| crystal | space group | method | result |
|---|---|---|---|
| TaV2Mo6 | P-1 | DFT-r2SCAN | quadrupole coupling size (V) 0.642 MHz; highest NQR line (V) 0.126 MHz |
| C18H20N2O4S2 | P-1 | r2SCAN+rVV10 | quadrupole coupling size (S) 2.56 MHz; highest NQR line (S) 1.28 MHz |